Relaxed structures from a DFT study of these cases:
- an O vacancy with added N near the interface of amorphous Al2O3 on ZnO(11-20)
- an O vacancy near the interface of amorphous Al2O3 on ZnO(11-20)

They can include metastable forms and reference structures, such as a clean host or a free molecule. Learned potentials proposed many of the starting structures, and made any amorphous part.

A periodic cell (Al50NO138Zn64, charge +1), relaxed in HSE06:
253
Lattice="11.2082 0 0 0 10.4233 0 0 0 24.4161" pbc="T T T"
Zn 7.503 2.753 0.207
O 7.596 4.752 0.5
O 3.939 7.194 0.497
O 7.571 10.094 0.521
O 9.819 1.771 0.581
Zn 3.827 5.189 0.571
Zn 9.584 10.26 0.595
Zn 1.865 2.638 0.719
O 1.863 4.641 0.722
O 3.789 2.108 0.778
O 9.481 7.344 0.835
Zn 1.996 7.942 0.763
Zn 7.639 7.998 0.774
O 2.008 9.838 0.811
Zn 3.749 0.099 0.889
Zn 9.349 5.32 1.006
O 6.772 2.16 2.121
Zn 6.681 5.255 2.147
Zn 6.755 0.184 2.247
O 4.777 4.685 2.222
Zn 4.852 7.854 2.231
Zn 10.405 2.556 2.273
Zn 4.896 2.712 2.331
O 6.712 7.25 2.315
O 4.903 9.851 2.297
Zn 1.059 0.02 2.353
O 1.097 2.011 2.361
O 10.429 4.561 2.402
Zn 1.07 5.26 2.45
O 1.136 7.213 2.429
Zn 10.499 7.868 2.441
O 10.403 9.819 2.351
Zn 7.649 2.671 3.824
O 7.607 4.649 3.849
Zn 3.944 0.015 3.939
O 3.965 2.007 3.912
O 9.508 2.009 3.935
Zn 3.933 5.261 3.916
O 3.952 7.243 3.889
Zn 7.642 7.85 3.94
O 7.629 9.846 3.857
Zn 9.502 0.027 3.97
Zn 2.079 2.61 3.956
O 2.075 4.593 3.981
Zn 9.487 5.214 4.03
O 9.51 7.196 4.007
Zn 2.081 7.868 4.011
O 2.067 9.841 3.978
Zn 6.745 0.017 5.519
O 6.765 2.006 5.492
Zn 4.89 2.622 5.541
O 4.866 4.606 5.534
Zn 6.742 5.223 5.525
Zn 4.875 7.825 5.544
Zn 1.125 0.005 5.593
O 1.14 1.988 5.576
Zn 10.472 2.598 5.556
O 10.469 4.582 5.612
Zn 1.136 5.21 5.604
O 1.141 7.193 5.616
O 6.744 7.205 5.579
Zn 10.473 7.816 5.61
O 4.878 9.807 5.552
O 10.46 9.801 5.579
Zn 7.702 2.591 7.126
O 7.68 9.78 7.134
O 3.973 1.973 7.164
O 9.57 1.961 7.205
Zn 2.094 2.591 7.188
O 2.091 4.573 7.207
O 7.681 4.575 7.154
Zn 3.962 5.199 7.183
O 3.962 7.182 7.184
O 9.555 7.164 7.235
Zn 2.085 7.802 7.232
Zn 7.685 7.796 7.202
O 2.075 9.782 7.2
Zn 3.944 10.409 7.174
Zn 9.551 10.399 7.225
Zn 9.56 5.181 7.26
O 1.189 1.947 8.822
O 6.806 1.945 8.783
Zn 10.522 2.545 8.827
Zn 4.936 2.579 8.767
O 4.914 4.563 8.81
Zn 1.159 5.17 8.832
Zn 6.792 5.177 8.804
Zn 4.909 7.788 8.801
Zn 10.497 7.771 8.845
O 4.886 9.768 8.792
Zn 1.144 10.387 8.825
Zn 6.76 10.381 8.761
O 10.498 4.53 8.887
O 1.165 7.154 8.87
O 6.783 7.161 8.867
O 10.481 9.756 8.854
O 4.04 1.948 10.397
Zn 7.777 2.53 10.371
Zn 2.161 2.573 10.415
O 7.739 4.508 10.406
O 2.102 4.564 10.441
Zn 3.983 5.151 10.43
O 4.011 7.136 10.443
O 2.073 9.722 10.417
O 7.71 9.737 10.356
Zn 3.927 10.381 10.399
O 9.646 1.907 10.498
O 9.583 7.071 10.459
Zn 2.137 7.756 10.462
Zn 7.735 7.761 10.477
Zn 9.594 10.324 10.527
Zn 9.623 5.081 10.569
O 1.331 1.815 12.042
O 4.936 9.752 12.008
Zn 6.809 10.327 12.008
O 6.847 1.953 12.1
Zn 4.902 2.52 12.064
Zn 10.655 2.456 12.114
O 4.999 4.542 12.12
Zn 6.919 5.052 12.102
Zn 10.541 7.609 12.085
Zn 4.891 7.743 12.091
Zn 1.18 10.26 12.131
Zn 1.227 5.112 12.184
O 6.762 7.031 12.243
O 1.27 7.143 12.229
O 10.484 9.618 12.174
O 10.57 4.469 12.285
O 2.545 4.129 13.204
O 7.938 9.274 13.164
O 2.621 9.433 13.255
O 3.754 1.628 13.394
O 8.163 4.262 13.393
O 3.731 6.811 13.444
O 9.283 1.534 13.461
Al 7.82 2.55 13.494
Al 3.987 5.052 13.531
Al 2.196 2.437 13.608
N 9.494 6.851 13.584
Al 7.77 7.578 13.611
Al 2.24 7.774 13.613
Al 4.119 10.335 13.565
Al 9.508 9.848 13.811
Al 9.876 4.935 13.99
O 0.569 2.503 14.304
O 9.776 8.009 14.553
O 10.991 10.422 14.638
O 0.443 5.311 14.739
O 5.42 10.075 14.65
Al 10.344 1.693 14.921
O 6.8 2.121 14.883
O 4.737 4.447 14.971
O 1.388 8.053 15.18
O 7.524 7.095 15.317
Al 6.787 0.358 15.399
O 9.844 3.593 15.352
O 8.512 10.299 15.437
Al 0.725 3.751 15.565
O 2.321 0.355 15.778
O 2.405 3.072 15.796
Al 5.9 3.363 15.779
Al 0.949 9.743 15.766
O 2.712 5.895 15.998
Al 0.921 6.536 16.007
Al 9.06 7.514 16.171
O 6.921 4.68 16.343
O 5.286 7.819 16.412
Al 3.508 4.277 16.512
Al 6.389 6.379 16.504
O 10.341 6.44 16.639
O 10.151 1.491 16.659
Al 3.122 1.516 16.836
O 4.629 2.737 16.87
Al 3.837 6.908 16.896
O 6.436 0.27 17.115
Al 9.367 10.321 17.075
Al 9.766 3.134 17.207
O 11.011 9.476 17.219
O 0.327 3.828 17.289
O 4.755 5.495 17.473
O 8.598 8.627 17.48
Al 5.15 9.3 17.537
O 7.94 2.779 17.594
O 3.975 0.135 17.819
O 1.218 6.793 17.815
Al 7.549 4.557 18.015
O 7.292 6.436 18.053
O 3.669 8.004 18.207
Al 7.224 1.331 18.306
Al 10.901 5.86 18.293
O 2.095 1.563 18.381
O 2.872 4.129 18.392
O 9.358 4.63 18.376
O 8.726 0.498 18.69
Al 1.254 3.103 18.836
Al 7.585 8.011 18.822
Al 11.039 8.929 18.934
Al 4.536 4.472 18.965
Al 2.22 7.598 19.012
Al 2.797 0.1 19.123
O 6.124 9.055 19.06
O 6.269 4.047 19.2
O 10.776 2.409 19.307
O 10.33 7.299 19.281
O 1.575 9.212 19.276
O 0.431 4.784 19.626
O 6.331 1.449 19.903
Al 9.978 3.92 19.969
Al 9.705 1.2 20.103
O 10.415 9.92 20.257
O 8.634 2.708 20.361
O 2.167 6.685 20.435
Al 5.713 10.234 20.367
O 7.976 7.708 20.501
Al 6.964 3.093 20.571
O 4.07 4.754 20.644
Al 2.135 4.854 20.63
O 3.91 10.281 20.575
O 1.835 3.044 20.667
Al 9.577 6.953 20.899
O 9.414 5.18 21.076
O 6.783 4.356 21.812
O 11.011 7.622 21.802
O 6.589 9.658 21.789
O 1.417 0.21 21.974
O 10.193 1.204 21.962
Al 5.175 5.081 22.005
Al 10.932 9.966 21.987
Al 1.694 2.027 22.063
O 5.398 6.835 22.124
Al 1.584 7.125 22.111
Al 7.021 7.801 22.087
O 1.771 5.302 22.323
Al 3.153 10.135 22.267
O 2.912 8.297 22.507
O 3.33 1.61 22.613
Al 8.583 4.938 22.694
O 8.527 6.876 22.711
O 8.763 3.243 23.107
Al 10.169 2.294 23.358
O 0.723 2.83 23.38
O 4.542 4.191 23.42
Al 4.545 7.943 23.382
O 10.245 9.27 23.471
O 4.503 9.833 23.528
Al 6.344 10.191 23.548
O 6.113 1.602 23.577
Al 4.543 2.417 23.602
Al 10.28 7.421 23.587
O 10.28 5.321 23.654
Al 0.829 5.097 23.757
O 6.368 8.263 23.768
O 0.89 6.993 23.915

A periodic cell (Al50NO138Zn64, charge +1), relaxed in HSE06:
253
Lattice="11.2082 0 0 0 10.4233 0 0 0 24.4161" pbc="T T T"
Zn 7.538 2.7 0.242
O 3.945 7.161 0.497
O 9.683 1.746 0.56
Zn 3.834 5.158 0.601
O 7.559 10.046 0.578
Zn 9.555 10.21 0.572
O 1.864 4.621 0.732
O 7.564 4.61 0.682
O 3.785 2.081 0.826
Zn 1.866 2.622 0.771
O 9.474 7.285 0.81
Zn 1.992 7.912 0.76
Zn 7.634 7.934 0.811
O 2 9.812 0.795
Zn 3.743 0.072 0.916
Zn 9.319 5.255 0.917
O 6.722 2.09 2.183
Zn 10.35 2.528 2.245
Zn 6.646 5.203 2.239
Zn 4.829 7.811 2.25
Zn 6.724 0.135 2.29
O 4.732 4.654 2.274
O 6.684 7.206 2.342
O 4.87 9.803 2.326
O 10.38 9.78 2.326
Zn 1.034 10.405 2.338
O 1.042 1.974 2.369
Zn 4.878 2.686 2.382
O 10.405 4.53 2.357
O 1.12 7.186 2.417
Zn 10.475 7.824 2.413
Zn 1.036 5.232 2.451
Zn 7.614 2.631 3.848
O 3.904 1.977 3.938
O 9.476 1.972 3.918
O 7.583 4.605 3.914
Zn 3.873 5.234 3.944
O 3.908 7.214 3.899
O 7.608 9.801 3.891
Zn 3.9 10.412 3.95
Zn 9.476 10.415 3.946
Zn 2.023 2.58 3.97
O 2.019 4.563 3.995
Zn 9.46 5.177 3.986
O 9.486 7.161 3.983
Zn 2.041 7.842 4.012
Zn 7.617 7.812 3.959
O 2.023 9.814 3.975
O 6.71 1.973 5.507
Zn 10.426 2.575 5.536
Zn 6.687 5.201 5.545
Zn 4.83 7.804 5.547
Zn 6.703 10.412 5.53
O 1.091 1.963 5.595
Zn 4.84 2.598 5.556
O 4.812 4.581 5.557
O 10.425 4.556 5.589
Zn 1.085 5.186 5.616
O 1.097 7.168 5.615
O 6.695 7.181 5.588
Zn 10.431 7.79 5.587
O 4.834 9.782 5.559
O 10.42 9.774 5.567
Zn 1.08 10.406 5.587
Zn 7.651 2.571 7.126
O 7.635 9.763 7.15
O 9.519 1.939 7.183
O 3.913 1.957 7.175
Zn 2.041 2.576 7.205
O 2.028 4.557 7.233
O 7.632 4.552 7.159
Zn 3.895 5.186 7.189
Zn 9.506 5.164 7.22
O 9.503 7.147 7.208
O 3.903 7.166 7.181
Zn 2.031 7.785 7.231
Zn 7.636 7.784 7.202
O 2.024 9.765 7.201
Zn 3.892 10.397 7.166
Zn 9.503 10.38 7.203
O 6.742 1.931 8.773
Zn 10.472 2.539 8.787
Zn 4.876 2.575 8.769
O 10.447 4.518 8.845
O 4.832 4.557 8.821
Zn 6.704 5.178 8.765
Zn 4.843 7.785 8.792
Zn 10.449 7.762 8.806
O 10.433 9.743 8.838
O 4.835 9.761 8.778
Zn 1.089 10.385 8.813
Zn 6.709 10.37 8.77
O 1.14 1.946 8.856
Zn 1.108 5.15 8.866
O 1.111 7.136 8.873
O 6.713 7.157 8.855
Zn 7.716 2.544 10.344
O 9.585 1.894 10.446
O 3.98 1.955 10.402
O 7.646 4.522 10.357
Zn 3.902 5.154 10.44
O 3.937 7.135 10.429
O 9.516 7.076 10.411
O 2.013 9.735 10.413
O 7.664 9.723 10.368
Zn 3.871 10.392 10.367
Zn 2.107 2.552 10.463
O 2.028 4.546 10.509
Zn 9.53 5.086 10.485
Zn 2.072 7.769 10.454
Zn 7.667 7.755 10.458
Zn 9.539 10.319 10.501
O 4.883 9.755 11.941
O 6.81 1.927 12.045
Zn 10.62 2.455 12.012
Zn 6.779 5.094 12.027
Zn 10.453 7.642 12.024
Zn 6.755 10.314 12.018
O 1.281 1.823 12.138
Zn 4.878 2.518 12.065
O 4.875 4.54 12.121
Zn 4.826 7.759 12.065
Zn 1.151 10.264 12.135
O 10.493 4.446 12.15
Zn 1.162 5.119 12.226
O 6.698 7.086 12.245
O 1.203 7.171 12.228
O 10.446 9.643 12.171
O 8.039 4.247 13.211
O 2.607 9.43 13.232
O 7.933 9.354 13.239
O 3.725 1.622 13.371
O 9.306 1.564 13.413
Al 7.783 2.53 13.436
O 2.447 4.186 13.443
O 3.709 6.798 13.426
N 9.339 6.853 13.49
Al 4.108 10.33 13.526
Al 3.989 5.047 13.63
Al 7.667 7.657 13.642
Al 2.24 7.772 13.582
Al 2.172 2.395 13.726
Al 9.707 4.894 13.774
Al 9.516 9.998 13.802
O 0.588 2.812 14.41
O 0.244 5.509 14.439
O 9.821 7.92 14.507
O 5.469 9.978 14.497
O 11.042 0.155 14.594
O 6.8 1.981 14.788
Al 10.393 1.895 14.854
O 4.943 4.27 14.896
O 9.548 3.683 15.132
O 1.298 8.115 15.107
Al 6.816 0.216 15.327
Al 1.324 4.305 15.323
Al 11.158 7.001 15.271
O 7.385 7.242 15.353
O 8.594 10.335 15.47
O 2.42 0.389 15.694
Al 1.003 9.86 15.704
O 2.549 2.988 15.802
O 2.757 5.542 15.757
Al 6.137 3.164 15.933
Al 3.795 4.158 16.299
O 4.911 7.687 16.322
O 6.887 4.77 16.378
Al 6.168 6.41 16.501
O 10.171 1.752 16.612
Al 8.658 7.401 16.621
O 10.243 6.594 16.701
Al 3.165 1.507 16.849
Al 10.074 3.505 16.811
O 0.419 4.349 16.92
O 4.666 2.695 16.951
Al 3.425 6.758 16.997
O 6.369 10.388 17.019
Al 9.467 0.094 17.059
O 11.134 9.686 17.18
O 7.259 2.549 17.313
O 4.628 5.421 17.481
Al 5.024 9.116 17.583
O 1.718 6.841 17.737
O 8.806 8.808 17.682
O 3.945 0.067 17.824
O 7.343 6.814 17.846
Al 7.485 4.199 17.912
Al 0.212 5.891 18.045
O 9.218 4.332 18.142
Al 7.016 1.102 18.248
O 2.17 1.605 18.424
O 3.888 7.9 18.43
O 8.693 0.676 18.618
O 2.816 4.173 18.828
Al 11.103 9.006 18.843
Al 7.623 8.242 18.902
Al 4.544 4.478 19.031
Al 1.356 3.052 19.102
O 10.688 7.283 19.143
O 6.143 9.174 19.14
Al 2.841 0.139 19.176
O 6.301 4.115 19.221
Al 2.37 7.673 19.166
O 1.633 9.254 19.294
O 10.894 2.375 19.368
O 0.412 4.732 19.435
Al 9.991 3.922 19.765
O 6.295 1.45 19.928
Al 9.706 1.236 20.068
O 10.402 9.928 20.184
O 8.651 2.75 20.277
O 2.192 6.638 20.484
O 8.148 7.751 20.489
Al 5.698 10.264 20.48
Al 6.985 3.089 20.551
O 3.905 10.306 20.646
Al 2.354 4.81 20.671
Al 9.781 6.953 20.666
O 4.221 4.731 20.76
O 1.825 3.04 20.856
O 9.467 5.216 20.886
O 6.879 4.361 21.797
O 11.039 7.618 21.762
O 6.638 9.641 21.833
O 10.147 1.168 21.946
Al 10.89 9.927 21.948
O 1.387 0.165 22.018
Al 5.296 5.07 22.102
O 5.464 6.829 22.135
Al 1.608 7.088 22.141
Al 7.099 7.778 22.113
Al 1.665 1.966 22.189
Al 3.134 10.105 22.336
O 1.845 5.269 22.355
Al 8.663 4.933 22.499
O 2.938 8.268 22.517
O 3.309 1.563 22.711
O 8.496 6.784 22.739
O 8.791 3.285 23.07
Al 10.128 2.262 23.346
Al 4.581 7.915 23.395
O 10.176 9.221 23.423
O 0.682 2.762 23.466
O 4.628 4.157 23.483
Al 10.238 7.363 23.538
O 6.13 1.563 23.608
O 10.307 5.311 23.572
O 4.521 9.798 23.558
Al 6.362 10.152 23.6
Al 4.562 2.382 23.66
Al 0.849 5.081 23.756
O 6.395 8.236 23.792
O 0.88 6.979 23.899

A periodic cell (Al50NO138Zn64, net moment 1 μB), relaxed in HSE06:
253
Lattice="11.2082 0 0 0 10.4233 0 0 0 24.4161" pbc="T T T"
Zn 7.536 2.714 0.245
O 3.951 7.175 0.498
O 9.679 1.754 0.575
Zn 3.842 5.17 0.6
O 7.561 10.055 0.575
Zn 9.555 10.218 0.576
O 1.87 4.641 0.737
O 7.562 4.616 0.71
O 3.786 2.096 0.826
Zn 1.864 2.636 0.773
O 9.478 7.299 0.818
Zn 2 7.93 0.762
Zn 7.634 7.936 0.797
O 2.007 9.827 0.812
Zn 3.751 0.086 0.91
Zn 9.319 5.263 0.912
O 6.723 2.095 2.197
Zn 4.834 7.824 2.248
Zn 6.731 0.14 2.288
Zn 10.353 2.539 2.252
O 4.733 4.664 2.278
Zn 6.646 5.216 2.257
O 6.69 7.219 2.342
O 4.874 9.815 2.327
O 10.386 9.791 2.333
O 1.047 1.99 2.379
Zn 4.88 2.695 2.383
O 10.409 4.541 2.359
O 1.128 7.198 2.421
Zn 10.481 7.835 2.414
Zn 1.038 10.421 2.35
Zn 1.04 5.244 2.457
O 3.911 1.986 3.943
O 9.483 1.98 3.926
Zn 7.619 2.636 3.858
O 7.591 4.612 3.923
O 3.918 7.224 3.9
O 7.615 9.809 3.892
Zn 9.484 0 3.956
Zn 2.03 2.589 3.98
O 2.026 4.572 3.998
Zn 3.878 5.244 3.951
Zn 9.466 5.184 3.991
O 9.495 7.169 3.985
Zn 7.627 7.821 3.959
Zn 2.05 7.851 4.016
O 2.031 9.824 3.983
Zn 3.909 10.421 3.955
O 6.719 1.975 5.516
Zn 10.435 2.578 5.549
Zn 6.716 10.415 5.54
O 1.102 1.968 5.603
Zn 4.85 2.601 5.564
O 4.822 4.585 5.556
O 10.435 4.559 5.588
Zn 1.093 5.191 5.624
Zn 6.697 5.205 5.556
O 1.11 7.174 5.617
O 6.709 7.186 5.587
Zn 4.843 7.809 5.551
Zn 10.443 7.794 5.592
O 4.846 9.787 5.56
O 10.43 9.778 5.573
Zn 1.091 10.411 5.601
Zn 7.662 2.564 7.143
O 9.532 1.935 7.188
O 3.925 1.956 7.18
Zn 2.051 2.573 7.222
O 7.645 4.546 7.155
O 2.041 4.554 7.229
Zn 3.906 5.184 7.197
Zn 9.519 5.159 7.231
O 9.518 7.143 7.205
O 3.921 7.166 7.18
Zn 2.048 7.785 7.238
Zn 7.652 7.782 7.21
O 2.04 9.766 7.204
O 7.651 9.761 7.152
Zn 3.91 10.396 7.178
Zn 9.52 10.375 7.224
O 6.756 1.921 8.783
Zn 10.479 2.521 8.81
Zn 4.891 2.564 8.785
O 4.847 4.547 8.814
O 10.461 4.502 8.839
Zn 6.72 5.163 8.772
Zn 4.862 7.778 8.8
Zn 10.473 7.752 8.809
O 10.456 9.732 8.845
O 4.857 9.755 8.779
Zn 1.109 10.378 8.831
Zn 6.735 10.359 8.791
O 1.153 1.938 8.865
Zn 1.119 5.137 8.873
O 1.136 7.125 8.868
O 6.73 7.143 8.851
O 7.669 4.504 10.345
O 9.585 1.836 10.44
O 3.991 1.942 10.408
Zn 7.729 2.524 10.375
Zn 3.921 5.142 10.445
O 3.958 7.124 10.427
O 9.553 7.064 10.398
O 2.043 9.717 10.411
O 7.691 9.684 10.365
Zn 3.897 10.379 10.382
Zn 2.117 2.544 10.488
O 2.048 4.537 10.499
Zn 9.555 5.072 10.501
Zn 2.087 7.75 10.467
Zn 7.695 7.716 10.466
Zn 9.568 10.262 10.544
O 4.917 9.739 11.944
O 6.8 1.855 12.044
Zn 10.628 2.36 12.019
Zn 6.813 5.088 12.035
Zn 6.799 10.254 12.042
O 1.305 1.787 12.146
Zn 4.888 2.501 12.083
O 10.536 4.335 12.095
O 4.906 4.525 12.101
Zn 10.452 7.612 12.08
Zn 4.86 7.745 12.069
Zn 1.162 5.096 12.235
O 6.722 7.083 12.243
O 1.232 7.155 12.23
O 10.501 9.604 12.207
Zn 1.188 10.233 12.154
O 8.04 4.126 13.138
N 9.252 6.567 13.246
O 8.011 9.325 13.228
O 2.655 9.408 13.223
O 9.315 1.531 13.428
O 3.73 1.604 13.382
Al 7.772 2.446 13.436
O 2.475 4.165 13.399
O 3.749 6.78 13.417
Al 4.141 10.32 13.528
Al 4.006 5.025 13.609
Al 7.786 7.625 13.616
Al 2.282 7.754 13.583
Al 2.179 2.395 13.742
Al 9.699 4.788 13.689
Al 9.573 9.942 13.902
O 0.584 2.851 14.384
O 0.236 5.519 14.381
O 5.497 9.98 14.508
O 11.086 0.233 14.617
O 6.796 1.993 14.821
O 9.889 8.286 14.817
Al 10.4 1.928 14.864
O 4.927 4.218 14.863
O 9.53 3.674 15.107
O 1.338 8.112 15.085
Al 11.136 7.05 15.157
Al 1.296 4.325 15.326
Al 6.793 0.255 15.38
O 7.465 7.355 15.366
O 8.561 10.384 15.527
O 2.419 0.366 15.733
O 2.751 5.539 15.72
Al 0.99 9.848 15.716
O 2.529 2.984 15.797
Al 6.167 3.214 15.955
Al 3.795 4.149 16.267
O 6.872 4.852 16.262
O 4.956 7.702 16.338
Al 8.945 7.769 16.29
Al 6.278 6.511 16.455
O 10.157 1.799 16.626
O 10.292 6.643 16.646
Al 9.986 3.551 16.809
Al 3.166 1.509 16.86
O 4.666 2.688 16.943
O 0.37 4.355 16.898
Al 3.438 6.741 16.987
O 6.347 0.071 17.071
Al 9.454 0.17 17.092
O 11.091 9.714 17.206
O 7.29 2.743 17.355
O 4.563 5.38 17.475
Al 5.024 9.128 17.612
O 1.724 6.819 17.728
O 8.712 8.785 17.688
O 3.942 0.073 17.847
Al 7.434 4.564 17.917
Al 0.182 5.907 17.99
O 7.208 6.577 18.007
Al 7.034 1.257 18.225
O 9.2 4.428 18.154
O 2.16 1.612 18.441
O 3.865 7.905 18.407
O 8.683 0.731 18.624
O 2.783 4.168 18.872
Al 7.583 8.085 18.872
Al 11.101 9.032 18.861
Al 4.51 4.49 19.034
Al 1.331 3.061 19.108
O 10.689 7.311 19.129
Al 2.35 7.665 19.143
O 6.137 9.095 19.135
Al 2.836 0.144 19.186
O 6.265 4.167 19.231
O 1.629 9.257 19.3
O 10.873 2.398 19.366
O 0.394 4.759 19.418
Al 9.975 3.955 19.748
O 6.297 1.473 19.912
Al 9.692 1.269 20.08
O 10.393 9.956 20.195
O 8.651 2.78 20.307
Al 5.727 10.256 20.43
Al 6.978 3.131 20.509
O 2.185 6.655 20.485
O 8.152 7.732 20.493
Al 9.798 6.964 20.643
O 3.924 10.311 20.643
Al 2.328 4.82 20.666
O 4.195 4.74 20.776
O 1.776 3.054 20.877
O 9.472 5.237 20.899
O 6.88 4.373 21.798
O 11.034 7.628 21.764
O 6.641 9.652 21.82
O 1.392 0.168 22.02
O 10.149 1.188 21.964
Al 10.886 9.947 21.953
Al 5.291 5.079 22.093
O 5.464 6.838 22.137
Al 1.609 7.108 22.134
Al 7.102 7.785 22.101
Al 1.657 1.97 22.198
Al 3.149 10.118 22.321
O 1.838 5.29 22.361
Al 8.651 4.947 22.491
O 2.943 8.282 22.52
O 3.311 1.576 22.707
O 8.479 6.79 22.771
O 8.8 3.315 23.104
Al 10.13 2.278 23.363
Al 4.584 7.927 23.39
O 10.174 9.233 23.426
O 0.686 2.748 23.494
O 4.635 4.169 23.488
Al 10.231 7.373 23.535
O 6.131 1.574 23.622
O 10.316 5.335 23.583
O 4.523 9.813 23.558
Al 6.366 10.164 23.587
Al 4.563 2.395 23.656
Al 0.856 5.125 23.768
O 6.394 8.253 23.785
O 0.884 7.01 23.902
